First-principles data

PBEsol ΔSCF on r2SCAN geometries run on CuAu-I ordered InGaAs2 (P-4m2), Pt on Ga's site, In and Ga in alternate (001) planes (the real alloy is mostly random), charge -1, atom: In with 4 As at 2.63 to 2.65 Å, 4.1 Å from the defect (remark: such values missed their lab check, which had only other elements; one k-point can split like atoms by about 0.3 eV) finished: In 3d BE shift vs. pristine crystal = -0.29 eV
RPBE on r2SCAN geometries run on Ti2N (dititanium nitride) (P42/mnm, No. 136), In(Ti), rich limits from the elemental reference phases or the onset of spontaneous vacancy formation, neglecting secondary compound phases (remark: not checked against measurements) finished: defect formation energy of dissolved In, Ti-rich chemical potentials, bulk In reference = 3.86 eV, defect formation energy of dissolved In, N-rich chemical potentials, bulk In reference = 2.09 eV
r2SCAN run on ordered Hf0.5Zr0.5O2 (Pc, No. 7), La(Zr)-N(O) associate, polar orthorhombic phase, Hf and Zr in alternate (001) planes, charge 0, on the O site with 2 Zr at 2.04 to 2.16 Å and 1 Hf at 2.13 Å, atom: Hf with 6 O at 2.00 to 2.25 Å and 1 N at 2.14 Å, 2.1 Å from the defect finished: ground-state Bader charge of Hf = 2.58 e, Bader charge difference Δq of Hf (defective minus pristine crystal) = -0.08 e
HSE06 run on baddeleyite (zirconium dioxide), Mg(Zr)-N(O) associate, charge 0, spin 1/2, on the O site with 3 Zr at a mean 2.09 Å, about C1 symmetry, nucleus: O with 3 Zr at 2.15 to 2.22 Å and 1 Mg at 2.28 Å, 2.68 Å from the atom with the most spin finished: a_iso(¹⁷O) = -7.00 MHz, uniaxial hyperfine constant b of the oxygen-17 nucleus (A∥ = a + 2b) = -3.34 MHz, N↑ − N↓ in the atom's Voronoi cell = 0.019 electrons, integrated s spin density inside the atomic PAW sphere = 0.001 electrons, p-projected spin magnetization within the atom's PAW sphere = 0.015 electrons
rev-vdW-DF2 run on elementary step Al(CH3)2Br* → Al(CH3)2* + Br* on D0₂₃-type ZrAl3(110) with Al termination (remark: this method missed its lab check) finished: forward activation barrier from the adsorbed reactant = 0.04 eV, ETS relative to the gas-phase reactant = -1.48 eV
r2SCAN molecular dynamics run on initially bare Si(100), with buckled dimers (p(2×2)), then modified (added HBr: 1.7 per nm²), recoil ejection of H from the surface, kick along the outward normal to the H atom, which has 1 H-Si bond to the surface and lies 0.64 Å below the highest atom, 1.18 nm² cell at 0 K, one trajectory after a recoil of 3.7 eV finished: maximum restoring force F_max on H = 2.96 eV/Å, outward normal displacement of H at peak force = 0.53 angstrom, outgoing angle θ_out measured from the normal as the H gets clear of the surface = 27 degrees, lateral KE of the ejected H as it comes clear = 0.05 eV, slab kinetic energy as the H atom clears the surface = 0.03 eV, largest displacement of any substrate atom when the hydrogen atom breaks free of the surface = 0.07 angstrom
LAK on r2SCAN geometries run on a-InZnO (In:Zn = 1:2), O atom (bonded to 2 In and 2 Zn at 2.02 to 2.46 Å), no defects, quench #5 (remark: such values missed their lab check; a learned potential made the glass) finished: C_Q (e²qQ/h) of ¹⁷O = -2.18 MHz
r2SCAN+rVV10 run on clean W(110) surface, band of the skeletal bend at N bonded to two C and two W (mixed with the rock of CH3 bonded to N; the highest in wavenumber of 3 such; one mode per cell) at the reacting site after the step SiMe3(NMe2) → SiMe3* + NMe2*, 1.1 nm² supercell (remark: such values missed their lab check in r2SCAN+rVV10; the product may have lower forms) finished: vibrational frequency in the harmonic approximation = 521 cm⁻¹, ω_harm (D in place of H) = 442 cm⁻¹
ωB97X-D3(BJ) run on the gas-phase ligand exchange RhHF5 + SiH4 → RhH2F4 + SiH3F finished: d(Si–F) of the new bond in the second product = 1.61 angstrom, MBO of the newly formed Si–F bond in product 2 = 1.06, q_Hirshfeld(Si) in product 2 = 0.43 e
HSE06 run on C (Fd-3m), Ni on C's site, charge -1, spin 3/2, about Td symmetry, nucleus: C with 3 C at 1.50 Å and 1 Ni at 1.77 Å, 1.77 Å from the atom with the most spin, mean of 4 alike finished: smallest-magnitude principal component of the carbon-13 HFC tensor = 3.98 MHz, principal ¹³C hyperfine coupling constant of intermediate magnitude = 3.98 MHz, largest-magnitude principal component of the carbon-13 HFC tensor = 35.4 MHz, core-polarization contribution to the ¹³C isotropic hyperfine coupling constant = -11.7 MHz
RPBE + harmonic transition-state theory on rescaled rev-vdW-DF2 geometries and vibrations run on P ingress at the Sc-terminated (010) face of ScSi, axes c < a < b, 1.7 P atoms/nm², from its most stable site on the surface to that 2.15 to 4.3 Å deep (remark: not checked against measurements; run without spin, though it may be magnetic; the saddle leads to a state with a displaced host atom) finished: log₁₀(k/s⁻¹) at 200 °C = -27.5, log₁₀(k/s⁻¹) at 300 °C = -20.6, log₁₀(k/s⁻¹) at 400 °C = -15.7
rev-vdW-DF2 run on CH3CH2I on C6H6/Mo(110) at a precoverage of 1.7 C6H6/nm², 1.75 nm² surface supercell finished: shortest I–Mo bond length between adsorbate and surface = 2.80 angstrom, max. C-H bond length (adsorbate) = 1.11 angstrom, C-C bond length of the adsorbed species = 1.50 angstrom, intramolecular C–I bond length of the adsorbed species = 2.37 angstrom
r2SCAN run on V_Ga near the interface of pseudomorphic Al0.5Ga0.5N on GaN(0001), 1.6-Å depth in GaN relative to interface 2, (000-1) (N-polar) GaN face adjoining Al0.5Ga0.5N, bonded to 4 N atoms (remark: one site in one model; the same calculation in HSE06 missed its lab check) finished: U_eff (q = -1) = 0.40 eV, U_eff (q = -2) = 0.45 eV
RPBE//r2SCAN+rVV10 run on initially bare InP(110), after adsorbing 10.9 Cl per nm², removal of one surface atom as InCl(g), 1.47 nm² cell (remark: not checked against measurements; a rebuilt layer, which a real surface needn't reach; an upper bound) finished: E_removal (easiest site found, any ligands from the surface) = 0.77 eV
RPBE//r2SCAN+rVV10 run on (110) surface of niobium carrying 0.8 Br per nm² on the terrace, etch step *NbBr2 + *Br → NbBr3(g) (the Nb is an adatom, and takes Br from the terrace), surface unit cell of 1.23 nm² (remark: not checked against measurements) finished: reaction energy to the adsorbed products, before desorption = 0.44 eV
r2SCAN ΔSCF on r2SCAN+rVV10 geometries run on clean anatase TiO2(101), S atom (bonded to H and C, and to Ti of the surface; donating an H bond to O) of intact adsorbed BuSH, adsorbate coverage of 0.86 per nm² (remark: not checked against measurements) finished: core-level S 2p3/2 binding-energy shift (relative to S bonded to H and C in gaseous BuSH) = -0.17 eV, initial-state part of the S 2p3/2 shift (relative to S bonded to H and C in gaseous BuSH) = 1.44 eV, final-state (screening) part of the S 2p3/2 shift (relative to S bonded to H and C in gaseous BuSH) = -1.61 eV